First-principles data

When a normal As-As bond with an extra O atom near the Al2O3/In0.5Ga0.5As(001) interface with As termination (1.2 Å below the upper Al2O3/As-terminated In0.5Ga0.5As(001) interface (interface 1), in the In0.5Ga0.5As) is calculated with r²SCAN (remark: one site in one model; one charge is only metastable; the same calculation in HSE06 missed its lab check), the (+2/+1) charge transition level above the VBM of In0.5Ga0.5As is -0.48 eV.